Simulation summary

β-Ga2O3 (C2/m), Mg on Ga's site, charge +1, spin 1, on the Ga site with 6 O at a mean 2.00 Å, about C1 symmetry, nucleus: Ga with 4 O at 1.81 to 1.90 Å, 3.34 Å from the atom with the most spin; DD-PBE0 on HSE06 geometries; net unpaired spin inside the atomic Voronoi polyhedron -0.006 electrons
hydrogen-passivated (2×1) reconstruction of the silicon (001) surface, outside the reaction site, reaction SiH4(g) → SiH3* + H* (dissociative adsorption) at the two atoms of one dimer (bare Ge and bare Ge), cell cross-section 2.36 nm² parallel to the surface; r2SCAN+rVV10; zero-point energy correction to the activation energy from the adsorbed state -0.04 eV; ZPE correction to the apparent activation barrier, measured from the separated reactants 0.00 eV; ZPE contribution to the adsorption energy of the precursor state before reaction 0.03 eV; ZPE contribution to the overall reaction energy, from the separated reactants to the product 0.04 eV
Cu(111) (clean surface), reaction Ru(EtCp)2 → C14H17Ru* + H* (by C-H scission; Ru(EtCp)2 = bis(ethylcyclopentadienyl)ruthenium) at a full inhibitor layer of acetic acid (bound by AcOH → C2H3O2* + ½ H2; 6.7 per nm²), less one molecule per cell,, cell footprint 1.48 nm²; rev-vdW-DF2//r2SCAN+rVV10 (remark: not checked against measurements; the inhibitors move aside, over an unknown barrier); reaction energy with the products still adsorbed, referenced to the separated reactants 0.95 eV
bare Co(0001) slab, surface Co atom (bonded to 12 Co; 1.9 Å below the surface's top heavy atom; one of 16 alike); RPBE ΔSCF on r2SCAN+rVV10 geometries (remark: about the mean of a spin-split line); Co 2p3/2 chemical shift referenced to the substrate's own Co 2p3/2 line 0.09 eV
bare Si(100) slab with p(2×2) dimer buckling, surface Si atom (bonded to Si, and to 2 F and N of the adsorbate; 0.1 Å above the adsorbate-free surface's top heavy atom) beside reacted NF3 (split into N (on Si) and 3 × F (on Si)), adsorption density 0.85 nm⁻²; PBEsol ΔSCF on r2SCAN+rVV10 geometries (remark: other products may be lower); Si 2p3/2 XPS peak position on a binding-energy scale zeroed at the adsorbate-free surface's vacuum level and calibrated with one measured line 106.81 eV; Si 2p3/2 chemical shift referenced to the substrate's own Si 2p3/2 line 2.47 eV
a-HfO2 (6.7 OH/nm²), reaction WF6 → WF5* + F*, cell footprint 1.19 nm²; optB88-vdW//r2SCAN+rVV10 (remark: not checked against measurements; one patch of a glass that a learned potential made; other bonds change too); E(adsorbed products) − E(separated reactants), with the surface annealed -1.86 eV
a-SiO2 (4.1 OH/nm²), RuO4 adsorbed on a full inhibitor layer of butyltrihydroxysilane (bound by Si(nBu)(OH)3 + H* → SiC4H11O2* + H2O; 2.8 per nm²), less one molecule per cell,, 1.45 nm² supercell, gas pressure 10 Pa; transition-state theory on optB88-vdW//r2SCAN+rVV10 (remark: not checked against measurements; one patch of a glass that a learned potential made; the slab has a lower form; with estimated vibrations); log10 of the fractional coverage of physisorbed or chemisorbed intact molecules in equilibrium with the gas at 250 °C, not counting reactions -5.1
HCOOH(ads) on surface-fluorinated wurtzite-structure ZnO(10-10) with 11.9 F per 100 Å², coverage 0.75 per nm², reacted: split into CHO2 (on Zn) and H (on O), 1 O-H bond opened; r2SCAN+rVV10 (remark: not checked against measurements; the surface is metastable, as it has a lower form; other products may be lower); reactive adsorption energy relative to the gas-phase molecule (negative = exothermic) -1.39 eV
Ru(0001), with a quarter layer of O in hcp hollows (2×2), C atom (bonded to H, 2 C and Co; one of 5 alike) of intact adsorbed CoCp(CO)2, coverage 0.99 per nm²; PBEsol ΔSCF on r2SCAN+rVV10 geometries (remark: not checked against measurements); core-level C 1s binding-energy shift (relative to C bonded to H, 2 C and Co in gaseous CoCp(CO)2, after adding the adsorbate-free surface's work function) -1.07 eV
monoclinic ZrO2 (P21/c), Os on Zr's site, net spin 3 μB at charge +1 and 2 μB at charge 0; r2SCAN + one-dimensional multiphonon theory with HSE06 coupling (remark: from an extrapolated curve; other routes probably dominate; such values missed their lab check badly, and real capture can be far faster); electron capture cross section by direct multiphonon emission at 300 K for the defect in charge state +1 3.8e-19 cm²
Mo_5/1T-SnS2 (monolayer), unreacted with the surface; r2SCAN+rVV10 (remark: this method missed its lab check; a much lower form may have been missed; a larger cell may hold a lower, longer shape; rests on an intact structure that is metastable against reacting with the surface; the flat form isn't level); energy of the heaped or upright form less the flat-lying form -0.95 eV
gas-phase reaction HfCpMe3 → HfCpMe2 + Me; ωB97M-V//PBE0-D3(BJ) (remark: not checked against measurements); ΔH_diss(298 K) of the bond 332.3 kJ mol⁻¹; Gibbs energy change on reaction at 298 K and 1 bar 279 kJ mol⁻¹; Gibbs energy change on reaction at 500 K and 1 bar 243 kJ mol⁻¹; Gibbs energy change on reaction at 700 K and 1 bar 208 kJ mol⁻¹
GaAs (F-43m) with Si replacing 3.7% of the Ga atoms (8.1×10²⁰ cm⁻³), non-SOC calculation, ordered array of neutral impurities, host at its undoped r2SCAN lattice constants; HSE06 on r2SCAN geometries (remark: this method missed its lab check); Moss–Burstein shift from rigid-band filling of the pure host to the same electron concentration 0.811 eV; m*_opt (undoped host, rigid bands, same electron concentration) 0.204 m_e; unscreened plasma frequency ħω_p (rigid-band model of the undoped host, same electron density) 2.34 eV
amorphous 2:1:1 indium-gallium-zinc oxide, Ga atom (bonded to 5 O; 3.95 Å from the defect) at an O vacancy holding two H (charge +2; as one H on metal and a hydroxyl; the missing O was bonded to 3 In and 1 Zn; nearest metals Zn at 1.8 Å, In at 2.1 Å, In at 2.4 Å, In at 2.4 Å and Ga at 3.8 Å); DFT-r2SCAN (remark: not checked against measurements; a learned potential made the glass; without the cell's charged background, about 0.2 eV higher per unit of positive charge; with the core hole its sign may differ); initial-state Ga 1s core-level binding energy shift relative to the Ga average in the defect-free film 0.41 eV; initial-state Ga 1s core-level binding energy shift relative to the same atom in the defect-free structure 0.19 eV
rhodium aluminide (Pm-3m), Al_Rh; RPBE + defect scattering theory (remark: not checked against measurements); Δρ0/c in the dilute limit 20.2 μΩ cm per at.%
initially bare cubic TaN(100), after adsorbing 20.8 O per nm², 0.77 nm² cell; r2SCAN+rVV10 (remark: a rebuilt layer, which a real surface needn't reach; r2SCAN+rVV10's magnetism here may be an artefact; the slab may be too thin; the starting surface has a lower form); pre-modification mean Bader charge, lifted surface Ta bonded to 1 added O 1.65 e; ⟨q_Bader⟩ after modification, lifted surface Ta bonded to 1 added O 2.53 e; mean d(Ta–N) of intact back bonds before modification (lifted surface Ta bearing 1 added O) 2.232 Å; average length of the remaining back bonds to N on the modified surface, for lifted surface Ta binding 1 added O 2.157 Å